Simulation summary

PtCo₄Pd [P3m1, no. 156], on the lattice of FeCo4Pd | r²SCAN | magnetic moment per atom: 1.3 Bohr magnetons per atom
hexagonal Gd2O3 [P-3m1] | optB86b-vdW+U+SOC | magnetic moment per atom: 2.8 Bohr magnetons per atom
UCuSn [P6₃/mmc, no. 194], +3% biaxial strain in the (0001) plane, other dimensions held | PBEsol+SOC | magnetic moment per atom: 0.8 Bohr magnetons per atom
Tl₂CuMnCl₆ [C2/m, no. 12], spins parallel | HSE12 | magnetic moment per atom: 0.4 Bohr magnetons per atom
B19 TiAu, at 5 GPa | r²SCAN (remark: doubtful) | magnetic moment per atom: 0.5 Bohr magnetons per atom
Pb₂RuTaO₆ [P4/mmm, no. 123], -2% biaxial strain in the (110) plane | PBEsol | magnetic moment per atom: 0.1 Bohr magnetons per atom
Pt₄NiCd [P4/mmm, no. 123] | r²SCAN (remark: doubtful) | magnetic moment per atom: 0.3 Bohr magnetons per atom
ThCr2Si2-type SmCo₂P₂ | r²SCAN+SOC | magnetic moment per atom: 1.4 Bohr magnetons per atom
PdPt₄Ni₃ [I4/mmm, no. 139], +0.5% biaxial strain in the (110) plane | PBEsol | magnetic moment per atom: 0.5 Bohr magnetons per atom
Sr₂CoZnO₂S₂ [P3m1, no. 156] | r²SCAN | magnetic moment per atom: 0.4 Bohr magnetons per atom
Mn2V3Pt2Ni3 [P4/mmm] | v2-sregTM | magnetic moment per atom: 0.8 Bohr magnetons per atom
HfFe₄Pt [F4̄3m, no. 216], spins parallel | r²SCAN | magnetic moment per atom: 1.6 Bohr magnetons per atom
SrMnSb [P4/nmm, no. 129], at 4.5 GPa | HSE06 | magnetic moment per atom: 1.3 Bohr magnetons per atom
Mn₂Fe₃Ga₄ [P3̄m1, no. 164], at 12 GPa | vdW-DF-cx | magnetic moment per atom: 1.1 Bohr magnetons per atom
orthorhombic perovskite FeTiO₃ | r²SCAN (remark: not the ground state) | magnetic moment per atom: 0.8 Bohr magnetons per atom
AcMnTeO₆ [P3̄1c, no. 163] | LAK | magnetic moment per atom: 0.4 Bohr magnetons per atom